Computed values

PBEsol predicts that Sb2O5 (space group Cc) has a theoretical density of 4.59 g cm⁻³. As measured, Sb2O5 (C2/c) has a density of 6.7 g/cm³. HSE06 gives barium lutetium thorium oxide (BaLu2ThO6) (space group Pmn21, orthorhombic) a net magnetization of 0.00 μ_B/atom.